Calculated properties

We ran HSE06 ΔSCF on a Hf atom (bonded to 6 O at 1.95 to 2.23 Å and 1 H at 2.43 Å; bonded to the added H; 1.1 Å into the monoclinic HfO2 from the interface) at interstitial H (charge -1; 0.8 Å into the amorphous SiO2 from the interface) in a stack of monoclinic HfO2(001) on amorphous SiO2 (remark: atoms' shifts narrowly missed their lab check; one small model of the interface; the frozen core made Hf's shifts 21% too large in test molecules) and found that its core-level Hf 4f binding-energy shift (relative to the mean line inside the monoclinic HfO2 without the defect) is -0.71 eV.
When an O interstitial next to Zr incorporated on the Hf sublattice in monoclinic HfO₂ in P2₁/c (charge 0, on the O site with 3 Hf at 2.04 to 2.14 Å, atom: Hf with 8 O at 2.05 to 2.43 Å, 2.4 Å from the defect) is calculated with HSE06 ΔSCF on r²SCAN geometries (remark: such values missed their lab check, which had only other elements; the frozen core may make Hf's shifts 10 to 20% too large), the core-level Hf 4f binding-energy shift (relative to the perfect crystal) is 0.26 eV.
We ran PBEsol ΔSCF on r²SCAN geometries on an O interstitial next to Hf incorporated on the Si sublattice in α-quartz SiO₂ (charge -2, atom: Hf with 5 O at 1.96 to 2.07 Å, part of the defect) (remark: such values missed their lab check, which had only other elements; the frozen core may make Hf's shifts 10 to 20% too large) and found that its core-level Hf 4f binding-energy shift (relative to Hf on Si's site at charge 0) is -2.35 eV.
We ran PBEsol ΔSCF on r²SCAN geometries on N incorporated on the O sublattice in ordered Hf₀.₅Zr₀.₅O₂ in Pc (polar orthorhombic phase, Hf and Zr in alternate (001) planes, charge -1, on the O site with 2 Hf at 2.12 to 2.24 Å and 2 Zr at 2.15 to 2.26 Å, atom: Hf with 6 O at 2.05 to 2.25 Å and 1 N at 2.09 Å, 2.1 Å from the defect) (remark: such values missed their lab check, which had only other elements; the frozen core may make Hf's shifts 10 to 20% too large) and found that its core-level Hf 4f binding-energy shift (relative to the perfect crystal) is -0.51 eV.